Simulation summary

According to r2SCAN+U, CsNa2PuCl6 (R3) has an enthalpy of formation of -2.26 eV per atom.

At the r2SCAN+rVV10 level, Fr5HBr4 (I4/mmm) shows an enthalpy of formation of -1.57 eV per atom.

At the r²SCAN level, Ce2PuN4 (Pbam, #55) shows an enthalpy of formation of -1.53 eV per atom.

According to r²SCAN, Sc3RhPdGa3Ge (P-6, #174) has an enthalpy of formation of -0.88 eV per atom.

According to r²SCAN, LaAu4ZnAl2 (R-3m, #166) has an enthalpy of formation of -0.56 eV per atom.

According to r²SCAN, Cu7Ag (Pmmm, #47) has an enthalpy of formation of 0.06 eV per atom.

According to r²SCAN, NiCu (P6_3/mmc, #194) has an enthalpy of formation of 0.05 eV per atom.

According to r²SCAN, La2PdGa2 (C2/m, #12) has an enthalpy of formation of -0.81 eV per atom.

According to r2SCAN+U, NaBaFeCmO6 (F-43m, #216) has an enthalpy of formation of -2.22 eV per atom.

According to r²SCAN, G-phase Ta6Ni16Ge7 has an enthalpy of formation of -0.37 eV per atom.

At the r²SCAN level, Li2Pb3HfS6 (C2/m) shows an enthalpy of formation of -1.14 eV per atom.

According to r2SCAN+rVV10, Ba2As2S5 (Pca2_1, #29) has an enthalpy of formation of -1.31 eV per atom.

According to r²SCAN, Hf3Co4Si4 (Immm, #71) has an enthalpy of formation of -0.74 eV per atom.

At the r²SCAN level, MgAg4Al (Amm2) shows an enthalpy of formation of -0.10 eV per atom.

According to r2SCAN+rVV10, C32H36Al2Cl2CrN2S2 (P-1, #2) has an enthalpy of formation of -0.10 eV per atom.

At the r²SCAN level, Pr6Fe13As (I4/mcm, #140) shows an enthalpy of formation of -0.14 eV per atom.

At the r²SCAN level, NaAuP (C2/m, #12) shows an enthalpy of formation of -0.42 eV per atom.

According to r²SCAN, RaTa2V2O11 (R-3m) has an enthalpy of formation of -2.98 eV per atom.

At the r²SCAN level, W3Ru3Ir2 (Pmmm, #47) shows an enthalpy of formation of -0.14 eV per atom.

At the r²SCAN level, Mn4GaC2P (P-6m2, #187) shows an enthalpy of formation of -0.18 eV per atom.

At the r²SCAN level, Y3Ni4Si4 (Immm, #71) shows an enthalpy of formation of -0.85 eV per atom.

According to r²SCAN, Ba2ScNpO6 (C2/m) has an enthalpy of formation of -3.47 eV per atom.

At the r2SCAN+rVV10 level, Rb2GeI2Cl2 (I4/mmm, #139) shows an enthalpy of formation of -1.45 eV per atom.

According to r2SCAN+rVV10, C2H4Cl2Pt (P-1, #2) has an enthalpy of formation of -0.28 eV per atom.

According to r2SCAN+U, Cs3MoF8 (I-42m, #121) has an enthalpy of formation of -2.93 eV per atom.

At the r²SCAN level, NaTl2RuF6 (Fm-3m) shows an enthalpy of formation of -2.19 eV per atom.

According to r2SCAN+rVV10, LiTlSn2Br6 (R3, #146) has an enthalpy of formation of -0.98 eV per atom.

At the r2SCAN+rVV10 level, CaLa2Te4 (I-42d, #122) shows an enthalpy of formation of -1.88 eV per atom.

According to r²SCAN, TiVGaC (P-3m1, #164) has an enthalpy of formation of -0.71 eV per atom.

At the r2SCAN+rVV10 level, CuInTiTe3 (Cmcm, #63) shows an enthalpy of formation of -0.48 eV per atom.

According to r2SCAN+U, Zn2MnWO6 (R3, #146) has an enthalpy of formation of -1.97 eV per atom.

According to r²SCAN, BaSr3Pu2N6 (C2/m, #12) has an enthalpy of formation of -1.07 eV per atom.